Within PBEsol, a Pt substitutional on Mn in cubic MnAl [Pm-3m] (Pt doping level: 25%) is found to have a DOS within ~0.4 eV of EF of 0.756 states/eV per atom, a degree of spin polarisation around EF of -63.93 %, a total spin magnetic moment of the cell of 4.591 μB and a largest on-site spin moment of 1.592 μB. Within PBEsol, a neutral Mg antisite on the Al site (4-fold site) in tetragonal SrMgAl3 [I-4m2] (45-atom simulation cell) is found to have a DOS within ~0.4 eV of EF of 0.328 states/eV per atom. Within LDA, AlB2-type NbB2 [P6/mmm] is found to have a DOS within ~0.4 eV of EF of 0.324 states/eV per atom. tetragonal Sc5PSe4 [I4/m] was studied in TM, where its DOS within ~0.4 eV of EF equals 0.482 states/eV per atom. Within revTPSS, trigonal ZrPdAs [P31m] (remark: doubtful: the average over energy may be far from the value at the Fermi level itself, and can even change the other way) is found to have a DOS within ~0.4 eV of EF of 0.588 states/eV per atom. Within PBEsol, Pb substituting for Bi in U3Bi4 [I-43d] (12.5% Pb) is found to have a DOS within ~0.4 eV of EF of 2.830 states/eV per atom, a degree of spin polarisation around EF of 77.51 %, a total spin magnetic moment of the cell of 13.28 μB and a largest on-site spin moment of 2.091 μB. Within r2SCAN, a Sn substitutional on Si in rhombohedral Li4Pt3Si [R32] (1 of 4 replaced) is found to have a DOS within ~0.4 eV of EF of 0.253 states/eV per atom. Within HSE06, an Au substitutional in rhombohedral Sb (1 of 32 replaced) is found to have a DOS within ~0.4 eV of EF of 0.233 states/eV per atom. Within TASK, a neutral vacant N site (site 2 of 5) in monoclinic Nb5WCN5 [Cm] (36-atom simulation cell) is found to have a DOS within ~0.4 eV of EF of 0.209 states/eV per atom. Within HSE06, Sr substituting for Ba (site 2 of 3) in Ba5La3S8 [R-3m] (1 in 10) is found to have a DOS within ~0.4 eV of EF of 0.279 states/eV per atom. hexagonal ScAl2 [P6_3/mmc] was studied in LDA, where its DOS within ~0.4 eV of EF equals 0.618 states/eV per atom. Within HSE12s, a Sn substitutional on Zr in 1T-ZrTe2 (1 of 9 replaced) is found to have a DOS within ~0.4 eV of EF of 0.207 states/eV per atom. Pb substituting for In in La2Ir4InGa3 [P-4m2] (1 in 4) was studied in r2SCAN, where its DOS within ~0.4 eV of EF equals 0.459 states/eV per atom. trigonal Co2Ni2Cu [P-3m1] was studied in HSE06, where its DOS within ~0.4 eV of EF equals 0.281 states/eV per atom, its degree of spin polarisation around EF equals -24.51 % and its largest on-site spin moment equals 2.206 μB. A neutral Ca antisite on the In site in rhombohedral CaPd4In2Sn [R-3m] (32-atom simulation cell) was studied in HSE12s, where its DOS within ~0.4 eV of EF equals 0.271 states/eV per atom. W4MoC5 [P-6m2] was studied in PBEsol, where its DOS within ~0.4 eV of EF equals 0.179 states/eV per atom, its Hill shear modulus equals 289.0 GPa, its polycrystalline Young's modulus (Hill) equals 699.5 GPa, its elastic tensor component C11 equals 720.6 GPa, its elastic tensor component C12 equals 238.2 GPa and its elastic tensor component C13 equals 187.6 GPa. As substituting for Si (site 2 of 2) in Mg2Si [P-62m] (1 in 18) was studied in HISS, where its DOS within ~0.4 eV of EF equals 0.135 states/eV per atom. Within PBEsol, monoclinic YPd2Au8 [C2/m] is found to have a DOS within ~0.4 eV of EF of 0.391 states/eV per atom, a Hill shear modulus of 33.72 GPa, a polycrystalline Young's modulus (Hill) of 94.45 GPa, a νH of 0.401, a polycrystalline P-wave velocity of 3.514 km s⁻¹ and a polycrystalline shear wave velocity of 1.432 km s⁻¹. Within BEEF-vdW, Mn substituting for Fe in L12 Fe3Pt [Pm-3m] (1 in 24) is found to have a DOS within ~0.4 eV of EF of 1.127 states/eV per atom, a degree of spin polarisation around EF of -40.65 %, a total spin magnetic moment of the cell of 66.69 μB and a largest on-site spin moment of 3.146 μB. Nb substituting for Hf in HfTi5AlC3 [R3m] (1 in 4) was studied in r2SCAN+SOC, where its DOS within ~0.4 eV of EF equals 0.480 states/eV per atom. Within r2SCAN, monoclinic ZrTi2TaN4 [P2/m] is found to have a DOS within ~0.4 eV of EF of 0.408 states/eV per atom. An Al substitutional on Sn (6-fold site) in tetragonal SrRuSn3 [I4mm] (1 of 15 replaced) was studied in PBEsol (remark: doubtful: the cells may differ in a second way, such as a distortion that only some of them made, so their differences needn't come from the stated change), where its DOS within ~0.4 eV of EF equals 0.595 states/eV per atom. Within PBEsol, a neutral vacant Pd site (8-fold site) in rhombohedral MgTi2Pd4Zn [R-3m] (32-atom simulation cell) is found to have a DOS within ~0.4 eV of EF of 0.844 states/eV per atom. Within PBEsol, a neutral vacant Co site in tetragonal Fe3Co4Pt [I4/mmm] (32-atom simulation cell) is found to have a DOS within ~0.4 eV of EF of 0.850 states/eV per atom, a degree of spin polarisation around EF of -46.37 %, a total spin magnetic moment of the cell of 59.55 μB and a largest on-site spin moment of 2.926 μB.